Simulation summary

Si vacancy with added 2 H near the interface of nitrided SiO2 on 4H-SiC(11-20), 2.2 Å on the 4H-SiC side of interface 1 by HSE06 (remark: one site in one model) -> net spin moment (charge state +1) 1 μB, largest Hirshfeld spin of one atom, on C (charge state +1) 0.59 μB
a-In-Zn-O (cation ratio In:Zn = 1:5), Zn atom (bonded to 4 O; 3.60 Å from the defect) at interstitial H (charge -1; as H on metal; nearest metals Zn at 1.7 Å, Zn at 1.7 Å, Zn at 2.6 Å, In at 2.6 Å and In at 3.3 Å) by HSE06 on r2SCAN geometries (remark: such values missed their lab check; a learned potential made the glass; usually not the lowest form at this charge; the sign means little, as η is near 1) -> quadrupole coupling C_Q of ⁶⁷Zn -15.2 MHz
Sn_1 on clean TiC(100) by r2SCAN+rVV10 -> distance to the nearest C atom (at the easiest hop's saddle) 2.20 Å, height above the clean surface's outermost atom (at the easiest hop's saddle) 2.16 Å, Bader charge (at the easiest hop's saddle) 0.36 e, magnitude of its Hirshfeld spin moment (at the easiest hop's saddle) 0.43 μB
hydroxylated MgO(111), with 13.1 bridging OH per nm², reaction O-H* + Ti(NMe2)4 → O-Ti(NMe2)3* + HNMe2 (first ligand exchange), slab area 0.91 nm² per cell by r2SCAN+rVV10 -> change in the cell's outward dipole (after the step, with any gaseous product gone, from the surface before the step) -0.27 e Å
free-standing (101) slab of polar orthorhombic (Pca21) HfO2 with 8 cation layers, polar c axis, 1 O replaced by N on the positive surface and as many H⁺ adsorbed on the negative surface per 36 Å² cell by LDA on r2SCAN+rVV10 geometries (remark: not checked against measurements; the bare film is only metastable) -> energy change from the bare film (per pair of charges put on the faces, taking up NH3 and giving off H2O, negative if favorable) -0.036 eV
non-crystalline In–Ga–Zn oxide with [In]:[Ga]:[Zn] = 2:3:1, O atom (bonded to 1 In and 2 Ga; 3.77 Å from the defect) at interstitial H (charge -1; as a hydroxyl; nearest metals Zn at 2.4 Å, Ga at 2.6 Å, In at 2.7 Å, In at 2.8 Å and Ga at 3.0 Å) by r²SCAN (remark: not checked against measurements; a learned potential made the glass; it may ionize in a larger cell; metals trap two of the electrons, and in HSE06 such forms are almost never as stable as charge +1; without the cell's charged background, about 0.2 eV higher per unit of positive charge; with the core hole its sign may differ) -> initial-state O 1s binding-energy shift (relative to its element's mean in the defect-free film) -0.43 eV, initial-state O 1s binding-energy shift (relative to the same atom without the defect) 0.15 eV
Ga at the Σ11 (332)[1-10] symmetric tilt grain boundary in bcc Mo, 0.93 nm² per solute atom by PBEsol (remark: the same calculation in r2SCAN missed its lab check) -> segregation energy from a substitutional site in bulk Mo (negative if bound) (most stable site) -0.42 eV
freestanding graphene, one impact of a neutral 50 eV Ar atom, incidence angle 75° from the surface normal, impact parameters 1.77 and 1.39 Å to two top-layer C atoms, slab at 0 K by r2SCAN molecular dynamics (remark: not checked against measurements; one trajectory, not a mean) -> number of the slab's bonds left broken 0.00
ALD surface step Si2H6* + Cl* → SiH3SiH2* + HCl* on Ru(0001) with 5.9 nm⁻² of preadsorbed Cl, cell cross-section 1.02 nm^2 by harmonic transition-state theory on RPBE//rev-vdW-DF2 (remark: an adsorbate has partly split; the barrier may be too high, as the path starts above the reactants' lowest state; a lower path, on which other bonds change too, may exist; the barrier may be too low, as DFT didn't follow the whole path) -> log10 of the backward rate constant in s⁻¹ (300 °C, per site at unit coverages) -1.5
HfZrO4 (hafnium zirconium oxide) (space group #7), gallium–tantalum complex (Ga_Hf–Ta_Hf), polar orthorhombic phase, Hf and Zr in alternate (001) planes, charge -1, spin 1/2, about C1 symmetry, nucleus: O with 1 Ta at 2.11 Å, 2 Zr at 2.13 to 2.26 Å and 1 Hf at 2.27 Å, 2.11 Å from the atom with the most spin by HSE06 -> principal ¹⁷O hyperfine value (smallest in size) 4.48 MHz, principal ¹⁷O hyperfine value (middle in size) 5.43 MHz, principal ¹⁷O hyperfine value (largest in size) -5.50 MHz, core-polarization part of the isotropic ¹⁷O hyperfine coupling 1.20 MHz
non-crystalline In–Ga–Zn oxide with [In]:[Ga]:[Zn] = 2:1:2, nearest metal to an H on metal at an O vacancy holding one H (charge +1) by HSE06 ΔSCF on r2SCAN geometries (remark: not checked against measurements; a learned potential made the glass; without the cell's charged background, about 0.2 eV higher per unit of positive charge; some sites include a lasting rearrangement of the glass) -> core-level Zn 2p binding-energy shift (relative to its element's mean in the defect-free film, mean over 8 sites where that is Zn) 0.39 eV, core-level Zn 2p binding-energy shift (relative to its element's mean in the defect-free film, lowest of 8 sites where that is Zn) 0.04 eV, core-level Zn 2p binding-energy shift (relative to its element's mean in the defect-free film, highest of 8 sites where that is Zn) 0.70 eV
CH3 transfer from adsorbed Al(Me-amd)(CH3) to the Al/Ru-terminated RuAl(110) surface to form adsorbed Al(Me-amd), Me-amd: N,N'-dimethylacetamidinate by rev-vdW-DF2 (remark: this method missed its lab check) -> activation barrier from the adsorbed reactant 0.11 eV
gas-phase dissociation BMe2(Me-amd) → BMe(Me-amd) + CH3, Me-amd: N,N'-dimethylacetamidinato by r2SCAN-D4//ωB97X-D3(BJ) (remark: not checked against measurements) -> bond dissociation energy at 0 K 3.15 eV
a Si dangling bond (backed by two N and one O) near the interface of Si2N2O on Si(001), 3.4 Å into the amorphous Si2N2O from interface 2, total charge 0, reaction: Si• + HF → Si-F + H by RPBE (remark: one path at one site in one model; the released atom ends up bonded, not free; an end point may not be fully relaxed; not checked against measurements) -> energy of the final state relative to the neutral dangling bond alone and HF in the gas -0.12 eV
zinc-blende SiGe (space group F-43m), vacancy of Ge next to interstitial H, an ordered alloy, net spin 0 μB at charge -1 and 1 μB at charge -2 by HSE06 (remark: the same atoms are lower as another defect; the spin is unsure; such barriers missed their lab check, and real ones can be far lower) -> classical capture barrier from the configuration-coordinate curves (electron capture at charge -1) 0.00 eV, Marcus capture barrier (electron capture at charge -1) 0.00 eV, Marcus capture barrier (hole capture at charge -2) 1.01 eV
orthorhombic antipolar ZrO2 (space group No. 61, Pbca) containing strontium on 3.12% and tungsten on 3.12% of its cation sites, fully relaxed, single Zr30SrWO64 SQS by LDA (remark: not checked against measurements) -> shortest edge of the pseudocubic cell 4.998 Å, middle edge of the pseudocubic cell 5.042 Å, longest edge of the pseudocubic cell 5.216 Å
alpha-quartz GeO2, aluminum dopant on a germanium site (Al_Ge), net magnetization 2 μB (q = +1), 1 μB (q = 0), metastable geometry for q = 0 by HISS (remark: the carrier changes its orbital on the way; such barriers missed their lab check, and real ones can be far lower) -> Marcus capture barrier (hole capture at charge 0) 0.01 eV
cyclo[C(CH2CH2)CHCHCHCH](ads) on Ir(100) by r2SCAN+rVV10//rev-vdW-DF2 (remark: the same calculation in rev-vdW-DF2 missed its lab check) -> formation energy (against CH4(g) and H2(g)) 4.56 eV
isolated Cl adatom on a 1T-HfS2 monolayer by PBEsol (remark: the same calculation in r2SCAN+rVV10 missed its lab check on barriers) -> hopping diffusion barrier in the easiest direction 0.382 eV
sphalerite-type Al0.75Sc0.25N with 8.33% Be occupancy of the cation sites and 8.33% O occupancy of the anion sites, fully relaxed, single Al32Sc12Be4N44O4 SQS by LDA (remark: not checked against measurements) -> energy relative to the wurtzite phase 91.5 meV per formula unit
one Ca atom on substrate-free monolayer 1H-MoSe2 with a Mo-centred vacancy including three of its first-shell Se atoms (cut from the top face) by r2SCAN+rVV10 (remark: this method missed its lab check; the saddle is unconfirmed) -> energy relative to the free atom (at the transition state for passing through) -3.44 eV, energy relative to bulk Ca (at the transition state for passing through) -1.20 eV, energy relative to an adatom on the pristine sheet (at the transition state for passing through) -2.01 eV
Zn-doped GaAlAs2 (P-4m2, 3.12% of Ga sites substituted, 3.4×10²⁰ cm⁻³), ordered alloy supercell, periodic charge-neutral doping, pristine r2SCAN lattice constants, SOC not included by LAK on r2SCAN geometries (remark: the same calculation in HSE06 missed its lab check) -> rise of the absorption edge (undoped host with as many holes in rigid bands) 0.153 eV, optical effective mass (undoped host with as many holes in rigid bands) 0.483 m_e, unscreened plasma energy (undoped host with as many holes in rigid bands) 0.988 eV
(0001)-oriented α-Al2O3 with its surface hydroxylated to 15.3 bridging OH per nm², surface O atom (bonded to 2 Al, and to W of the adsorbate; accepting an H bond from O; level with the adsorbate-free surface's top heavy atom) beside the adsorbed product of the step O-WCl4* + H2O → O-WCl3(OH)* + HCl (earlier: WCl5 binds at O-H and loses Cl as HCl), adsorbed at an areal density of 0.73/nm² by PBEsol ΔSCF on r2SCAN+rVV10 geometries (remark: its lab check passed, but had no case like this; the product may have lower forms) -> core-level O 1s binding energy (from the vacuum level of the adsorbate-free surface, calibrated to one measured line) 534.63 eV, core-level O 1s binding-energy shift (relative to the substrate's own line) 0.29 eV
aqueous conversion of [Co(C3H4N2)(H2O)5]³⁺ (octahedral, singlet, ligand bound by 1 ring N, protonated at ring N) to [Co(C3H4N2)(H2O)5]³⁺ (octahedral, quintet, ligand bound by 1 ring N, protonated at ring N), ligand, in any protonation state: imidazole by ωB97M-V/SMD//B3LYP-D4 with no outer waters (remark: not checked against measurements; a species may have a lower form) -> standard Gibbs energy change at 25 °C -14.9 kJ/mol
NiAl thermal ALD (Ni(CH2CHCH2)Cp/purge/Al(CH3)3/purge) on Al-terminated NiAl(100), doses: 10 Pa for 2 s then 100 Pa for 10 s, with 5 s purges by a mean-field microkinetic model on r2SCAN+rVV10//rev-vdW-DF2 (worse than guessing on published processes) (remark: this model missed its lab check; growth from the precursor alone may be false; the precursor already loosens a ligand as it lands; the model has no sink for the precursor's carbon, so any that stays limits growth; saturation is unsure, as dense layers rebuild the surface; no growth of NiAl, with solid C favoured; that may be false, as this functional puts deposition too far uphill; not yet steady) -> net Al growth per cycle (200 °C) 0.012 atoms/nm², net Ni growth per cycle (200 °C) 0.00 atoms/nm²
hydroxylated wurtzite ZnO(0001) (5.6 bridging OH/nm²), Mo atom (bonded to 6 F, and to O of the surface) of intact adsorbed MoF6, adsorbed at an areal density of 0.92/nm² by r2SCAN on r2SCAN+rVV10 geometries (remark: the slab has an unscreened polarization field; partly dissociated, with a bond stretched by over 18%; a bond of the surface opens) -> Bader charge of Mo (ground state) 3.03 e
C-type Y2O3, germanium–hydrogen complex (Ge_Y–H_i), charge +2, C1 symmetry, local vibrational mode: the 2nd highest of 3 found about its light atoms, a bend or wag of H across its bond to O by HSE06 at r2SCAN's lattice -> harmonic wavenumber 988 cm-1
outward diffusion of nitrogen at the Si/Ti-terminated C54-TiSi2(131) surface, axes a < b < c, the most weakly bound atom of an adsorbed layer of 5.4 N atoms/nm² (4 per cell), with the others left on the surface, from its most stable site up to 2.15 Å deep to that on the surface by rev-vdW-DF2 (remark: not checked against measurements; metastable, as a structure with a displaced host atom lies lower; a lower route may have been missed; not the effective barrier, as the route passes a lower minimum that would trap the atom) -> energy of the saddle point relative to the starting site (without zero-point energy) 0.09 eV
a-In-Ga-O (cation ratio In:Ga = 2:1), O atom (of a hydroxyl; neighbours Ga at 1.95 Å (which has 5 O), Ga at 2.03 Å (6 O), In at 2.32 Å (5 O); H at 0.994 Å; 0.99 Å from the defect) at interstitial H (charge +1; as a hydroxyl; nearest metals Ga at 2.5 Å, Ga at 2.6 Å, Ga at 2.6 Å, In at 2.8 Å and In at 2.9 Å) by r2SCAN with a full core hole (remark: such values missed their lab check; a learned potential made the glass) -> shift of the onset of the O K-edge absorption (relative to the same atom without the defect) 1.93 eV, shift of the centroid of the O K-edge absorption (relative to the same atom without the defect) 1.24 eV
a bilayer of α-In2Se3-type Al2Se3 (fourfold side down) in AbBcA CbBaC stacking, sites lettered from the bottom, anions in capitals by optB86b-vdW (remark: not checked against measurements; rough, as the gap is nearly or fully closed) -> valence band maximum relative to the vacuum above -6.591 eV, conduction band minimum relative to the vacuum above -6.507 eV
alpha-quartz SiO2, phosphorus–hydrogen complex (P_Si–H_i), total spin moment of 0 μB in the +2 charge state and 1 μB in the +1 charge state by HSE06 (remark: it has rearranged away from the named sites; one charge is never the lowest (negative U); the pair isn't bound at some charges; one vibration describes it poorly; such values missed their lab check) -> Huang Rhys factor (charge +2, from the geometry of charge +1) 68, effective phonon energy (charge +2, along the +2/+1 configuration coordinate) 66 meV, effective phonon energy (charge +1, along the +2/+1 configuration coordinate) 39 meV
amorphous Ga2O3 (a-Ga2O3), O atom (bonded to 3 Ga; 3.62 Å from the defect) at an O vacancy with one H 2.5 Å away (charge -1; as H on metal; the missing O was bonded to 3 Ga; the metals nearest to the vacant site are Ga at 1.1 Å, Ga at 1.6 Å, Ga at 2.5 Å, Ga at 3.1 Å and Ga at 3.4 Å) by HSE06 on r2SCAN geometries (remark: such values missed their lab check; a learned potential made the glass; metals trap two of the electrons) -> quadrupole coupling C_Q of ¹⁷O 6.15 MHz